Simulation summary

single tin atom on the (100) face of palladium by DFT-PBEsol => place-exchange energy with a surface atom 0.130 eV
individual tantalum atom adsorbed on the (110) surface of copper under an equibiaxial compressive strain of 3% by r²SCAN+rVV10 (remark: the adatom is metastable, as it's lower once it enters or rearranges the surface; the adatom is partly embedded, or the surface buckles under it) => place-exchange energy with a surface atom -0.325 eV